Task: estimate the PBE+D3(BJ) result for In4PAsSb2 in I-4.
Answer: volume 31.3 Å³ per atom